DFT results

Crystal  Symmetry  System  Method  Remark  Result
CsY2TlTe4  P-6m2  -  rVV10+SOC  -  bulk modulus 32 GPa
Mg₂BaO₃  Immm, no. 71  at 8 GPa  GW (G0W0@r2SCAN)  -  computed band gap 5.1 eV
GaInMg₄Sb₂N₈  Pm, no. 6  -  SevenNet-0 (machine-learned potential)  -  shear modulus (Hill average) 56.93 GPa; Young's modulus (Hill average) 147.9 GPa; highest zone-centre vibration of the computed cell 675.4 cm⁻¹; Poisson's ratio (Hill average) 0.299; longitudinal speed of sound in a polycrystal 6.457 km/s; transverse speed of sound in a polycrystal 3.457 km/s
Ga₂InPAs₂  Cm, no. 8  -  DFT-LDA  -  volume 23 Å³/atom
Hg₄CdSe₃Te₂  Cm, no. 8  -  B3LYP  -  volume 34 Å³/atom
SiGe  Pmma, no. 51  -  r2SCAN meta-GGA  -  volume 21 Å³/atom
AlGa₂InO₆  R3̄, no. 148  -0.75% biaxial strain in the (0001) plane  DFT (PBEsol)  -  energy relative to the unstrained cell 1.794 meV/atom; mean in-plane stress, positive in tension -3.669 GPa
GaZnPdRh  F4̄3m, no. 216  -  DFT-LDA  -  density of states within about 0.2 eV of the Fermi level 0.476 states/eV per atom; mean Fermi velocity 5.025 10⁵ m/s
AlLuO₃  P2₁/m, no. 11  on the lattice of ScAlO3  DFT (PBEsol)  -  computed smallest direct gap 4.511 eV
InAl₃AsBi₃  R3m, no. 160  -  r2SCAN meta-GGA  -  density 5.972 g/cm³; mean distance to the nearest neighbour 2.671 Å; lattice constant a 4.443 Å; lattice constant c 43.81 Å; mean distance from the Bi site to its 4 nearest neighbours 2.773 Å
half-Heusler IrTiAs  F4̄3m, no. 216  -1% biaxial strain in the (001) plane  PET-OMAD-S+D3(BJ) (machine-learned potential)  -  volume 16 Å³/atom
Nb₂HfZrN₄  P3m1, no. 156  -  DFT (PBEsol)  without LO-TO splitting  highest zone-center phonon frequency 656 cm-1
Pb₂Si₃Ge₅  R3m, no. 160  -  DFT (PBEsol)  -  lowest optical phonon at the zone centre (negative if imaginary) 24.07 cm⁻¹
Sn₃Mn₄Ca₄Ge  I4mm, no. 107  on the lattice of Sr4Mn4Sn3Ge  DFT (PBEsol)  -  mean distance to the nearest neighbour 2.850 Å; mean distance from the Ca site to its first shell of neighbours 3.504 Å
Pt3Au6ZnHg2  Cmm2  -  DFT (PBEsol)  -  formation energy 0.0 eV/atom
V5S4  I4/m  -  r2SCAN meta-GGA  -  computed band gap 0.0 eV
ZnHgSSe  Cm, no. 8  -  DFT (PBEsol)  -  formation energy -0.4 eV/atom
GaAu₂Sr  R3̄m, no. 166  -  DFT (PBEsol)  -  volume 23 Å³/atom
Y₄CaSe₇  Cm, no. 8  -  DFT-LDA  -  formation energy -2.0 eV/atom
Zn2HgSbI3  Pm  -  DFT-LDA  doubtful: the gap is so narrow that the bands may be inverted  mean electron effective mass 0.08 m_e
VNbRh6  P4/mmm  -  HSEsol  -  volume 13 Å³/atom
Zn₄SeTe₃  R3m, no. 160  -  SCAN+rVV10  -  volume 26 Å³/atom
PdRh  P3̄m1, no. 164  -  vdW-DF3-opt1  -  computed band gap 0.0 eV
Na₄K₃RbS₄  I4mm, no. 107  -  DFT (PBEsol)  without LO-TO splitting  highest zone-center phonon frequency 240 cm-1
ZrK₂TeO₆  Fm3̄m, no. 225  -  r2SCAN meta-GGA  -  formation energy -2.3 eV/atom
Ga₂NiCo  P4/mmm, no. 123  -  r2SCAN meta-GGA  -  density of states within about 0.2 eV of the Fermi level 0.272 states/eV per atom; mean Fermi velocity 7.711 10⁵ m/s; spin polarisation near the Fermi level 19.66 %; largest spin moment on one atom 1.089 μB
Mg₂PdY₃  P4/mmm, no. 123  -  DFT-LDA  -  density of states within about 0.2 eV of the Fermi level 0.892 states/eV per atom
BiAlSe  P2₁/m, no. 11  -  HSE06+D3(BJ)  -  computed band gap 0.8 eV
Ti6Cu2RuZn3  Cmmm  -  DFT (PBEsol)  -  bulk modulus 145 GPa
Zn₂Cd₃SeS₃Te  Cm, no. 8  -  SevenNet-l3i5 (machine-learned potential)  -  bulk modulus 52 GPa
Zn₄HgCdS₆  P3m1, no. 156  -  HSE06 hybrid DFT  -  lowest optical phonon at the zone centre (negative if imaginary) 26.87 cm⁻¹
CuBa₂SeO₆  Fm3̄m, no. 225  -  DFT (PBEsol)  -  formation energy -1.6 eV/atom